| compound | symmetry | system | method | remark | result | measured |
|---|---|---|---|---|---|---|
| Bi$_{14}$MoO$_{24}$ | P1 | (112) facet, BiO termination above Bi$_{2}$O$_{2}$ and BiO$_{3}$, from the bulk band edges | HSE06 | - | ionization energy 5.85 eV | - |
| PNF$_{2}$ | Cmc2$_{1}$ | O incorporated on the N sublattice | r2SCAN+rVV10 with HSE06 band edges | further charges may be stable | transition level above valence band (+1/-1) 3.85 eV; transition level below conduction band (+1/-1) 3.81 eV | - |
| Ca$_{2}$SnO$_{4}$ (calcium orthostannate) | Pbam | O self-interstitial | r2SCAN with HSE06 band edges | - | unpaired electrons (charge +2) 0.00; unpaired electrons (charge +1) 1; unpaired electrons (charge 0) 0.00; unpaired electrons (charge -2) 0.00 | - |
| Ga2S3 | Imm2 | Mg on Ga's site, in the growth that favours it most | r2SCAN with HSE06 band edges | - | formation energy with Fermi level at valence band top (charge +1) 0.57 eV; formation energy with Fermi level at valence band top (charge 0) 0.75 eV; formation energy with Fermi level at valence band top (charge -1) 1.58 eV | - |
| Ba$_{3}$TiS$_{5}$ | I4/mcm | (110) facet, a half-occupied layer of Ba$_{2}$S$_{2}$ termination above Ba | r2SCAN+rVV10 | - | outer atoms move out from slab middle (Ba) -0.38 Å; outer atoms move out from slab middle (S) 0.02 Å | - |
| Nb$_{9}$WO$_{25}$ | C2 | (10-1) facet, a half-occupied layer of O termination above NbO | r2SCAN+U | - | tensile surface stress averaged over directions 1.9 N/m | - |
| Fe2TiSi | Fm-3m | B on Si's site | r2SCAN with HSE06 band edges | - | transition level above valence band (0/-1) 0.00 eV; transition level below conduction band (0/-1) 1.93 eV | - |
| BiRhSe | P2$_{1}$3 | I incorporated on the Se sublattice | HSE06 | further charges may be stable | transition level above valence band (+1/0) 0.68 eV; transition level below conduction band (+1/0) 0.02 eV | - |
| α-ruthenium tetraphosphide | P2$_{1}$/c | (010) facet, P termination above P and Ru, from the bulk band edges | r2SCAN | - | ionization energy 5.44 eV | - |
| NbTeS4 | P-1 | - | r2SCAN+rVV10 | - | layer electron affinity 4.71 eV; layer thickness between outermost nuclei 3.79 Å; layer spacing in the crystal 5.55 Å; shortest contact between layers 3.34 Å | - |
| BaGe$_{2}$O$_{5}$ (barium digermanate) | Cmce | Ge vacancy, site 8f at 0 -0.0 0.36, in the growth that favours it most | r2SCAN with HSE06 band edges | - | formation energy with Fermi level at valence band top (charge -4) 15.05 eV | - |
| MgHg$_{3}$S$_{4}$ | P-43m | (110) facet, a half-occupied layer of Hg$_{2}$S$_{2}$ termination above MgHgS$_{2}$, from the bulk band edges | HSE06 | - | ionization energy 7.50 eV | - |
| HfZrO$_{4}$ (HZO) | Pc | pair made of the Zr vacancy and W incorporated on the Hf sublattice, an ordered alloy | HSE06 | some electrons of W_Hf–v_Zr(-7) may be the host's own; W_Hf–v_Zr(-7) may not be converged; some electrons of W_Hf(-3) may be the host's own; v_Zr can rearrange into a lower defect; a level of W_Hf–v_Zr may be missing | binding energy (positive if they attract) (W_Hf(-3) + v_Zr(-4) → W_Hf–v_Zr(-7)) -1.19 eV | - |
| Ta$_{0.5}$W$_{1.5}$B | I4/mcm | chemically disordered alloy | r2SCAN | The cell didn't keep the structure that is given, since the atoms of one kind of site moved 0.16 Å together, so its values are those of a distorted form | mixing energy -23.0 meV/atom; interaction parameter -0.184 eV per shared site; density 16.6 g/cm³; volume above Vegard's law -0.1 % | - |
| orthorhombic SRO | - | (100) facet, 2 O termination above Sr | r2SCAN | - | tensile surface stress averaged over directions 0.1 N/m | - |
| Aurivillius-phase strontium bismuth tantalate | Cmc2$_{1}$ | (110) facet, BiO termination above O, from the bulk band edges | r2SCAN | - | electron affinity 3.87 eV | SrBi2Ta2O9 (Cmc21): electron affinity 3.4 eV (film, XPS) |
| MgO (magnesium oxide) | - | pair made of the Mg vacancy and N incorporated on the O sublattice | HSE06 | N_O–v_Mg(+5) may not be converged; N_O–v_Mg can rearrange into a lower defect | metastable transition level above valence band (+5/+4) 0.69 eV; metastable transition level below conduction band (+5/+4) 5.85 eV | - |
| 4M-yttrium fluoroselenide | - | N incorporated on the Se sublattice, site 2e at 0.59 0.25 0.77 | r2SCAN with HSE06 band edges | - | zero phonon line (electron capture at charge 0) 2.16 eV; relaxation energy (electron capture at charge 0) 0.68 eV; mean phonon energy (electron capture at charge 0) 25 meV; lower bound on the Huang Rhys factor (electron capture at charge 0) 27.6; classical barrier to nonradiative capture (electron capture at charge 0) 0.80 eV; emission peak if radiative (electron capture at charge 0) 1.48 eV | - |
| VW$_{2}$Mo$_{5}$ | I4/mmm | (100) facet, VW$_{2}$Mo termination above 4 Mo | r2SCAN | - | work function 3.91 eV | - |
| cubic tin dioxide | Pa-3 | O vacancy, in the growth that favours it most | r2SCAN with HSE06 band edges | further charges may be stable | formation energy with Fermi level at valence band top (charge +2) -3.91 eV; formation energy with Fermi level at valence band top (charge +1) -1.36 eV; formation energy with Fermi level at valence band top (charge 0) 1.20 eV | - |
| alpha-GeTe | R3m | Sb on Ge's site | DD-RSH-CAM | further charges may be stable | transition level above valence band (+1/0) 0.56 eV; transition level below conduction band (+1/0) 0.00 eV | - |
| CeHf$_{3}$O$_{8}$ | P-1 | Ce-on-Hf antisite defect, site 2i at 0.22 0.71 0.48 | r2SCAN with HSE06 band edges | further charges may be stable | emission width at 300 K (electron capture at charge +3) 0.56 eV | - |
| CaFe$_{2}$Si$_{2}$ | I4/mmm | (101) facet, a half-occupied layer of Ca termination above Fe | r2SCAN | - | moment within spheres of topmost atoms (Fe) 2.44 μB | - |
| RbMgCl$_{3}$ (rubidium magnesium chloride) | P6$_{3}$/mmc | (10-11) facet, Cl (out of RbCl$_{3}$) termination above RbCl, from the bulk band edges | HSE06 | - | ionization energy 7.78 eV | - |